Simulation summary

Within r²SCAN, a (150)-oriented surface of Sr-Au-In compound Sr2AuIn5 (Cmcm, No. 63) is found to have a work function φ of 3.71 eV.
The (001) surface of Nb5Ge3 (I4/mcm) was studied in r²SCAN, where its work function φ equals 3.78 eV.
A (100)-oriented surface of Sr-Rh-Pb compound Sr3Rh4Pb13 (Pm-3n, No. 223) was studied in r²SCAN, where its work function φ equals 3.41 eV.
Within PBEsol, the (10-12) surface of HfZr2Rh3 (P-3m1) is found to have a work function φ of 3.96 eV.
Within r²SCAN, a (10-10)-oriented surface of Fe-Co-Ga compound Fe3CoGa (R-3m, No. 166) is found to have a work function φ of 4.15 eV.
The (01-15) surface of Nd3Th8 (R-3m) was studied in r²SCAN, where its work function φ equals 3.34 eV.
Within r²SCAN, a (01-12)-oriented surface of Zr-Fe-Co compound Zr2FeCo3 (R-3m, No. 166) is found to have a work function φ of 3.86 eV.
Within PBEsol, a (210)-oriented surface of lanthanum nickel germanide La3Ni2Ge2 (Pbcm, No. 57) (NSP calculation) is found to have a work function φ of 3.08 eV.
Within r²SCAN, a (100)-oriented surface of AgAsSe (Pnma, No. 62) is found to have a work function φ of 4.69 eV.
A (013)-oriented surface of molybdenum cobalt phosphide MoCoP (Pnma, No. 62) was studied in r²SCAN, where its work function φ equals 4.33 eV.
Within r²SCAN, the (10-10) surface of Hf2Mn3Ge (P63/mmc) is found to have a work function φ of 4.36 eV.
A (100)-oriented surface of skutterudite NiAs3 (NSP calculation) was studied in r²SCAN, where its work function φ equals 4.78 eV.
A (0001)-oriented surface of V-Co compound V8Co (R-3, No. 148) was studied in r²SCAN, where its work function φ equals 3.72 eV.
Within r²SCAN, the (001) surface of Sr3Fe2O7 (I4/mmm) is found to have a work function φ of 2.89 eV.
A (116)-oriented surface of Ti-Mn-Ga compound TiMn2Ga5 (I4/mmm, No. 139) was studied in r²SCAN, where its work function φ equals 4.32 eV.
Within r²SCAN, a (001)-oriented surface of yttrium tungsten carbide YWC2 (Pnma, No. 62) is found to have a work function φ of 4.40 eV.
Within r²SCAN, a (001)-oriented surface of nickelphosphide (trinickel phosphide) (NSP calculation) is found to have a work function φ of 5.03 eV.
Within r2SCAN+rVV10, the (0001) surface of Ca5Sb3 (P63/mcm) is found to have a work function φ of 2.27 eV.
Within r²SCAN, the (100) surface of Ta2BeSi (P21/m) is found to have a work function φ of 4.77 eV.
Within r²SCAN, the (221) surface of Ta3Ga2 (P4/mbm) is found to have a work function φ of 4.53 eV.
A (211)-oriented surface of Ta-V-Mo compound TaVMo (Imma, No. 74) was studied in r²SCAN, where its work function φ equals 4.18 eV.
Within r²SCAN, a (101)-oriented surface of Ti-Fe-Pt compound TiFePt2 (P4/mmm, No. 123) is found to have a work function φ of 4.58 eV.
A (001)-oriented surface of lithium strontium germanide LiSrGe2 (Pnma, No. 62) was studied in r²SCAN, where its work function φ equals 2.92 eV.
Within r²SCAN, a (100)-oriented surface of potassium barium niobium oxide K4BaNb5O15 (C2/m, No. 12) is found to have a work function φ of 3.74 eV.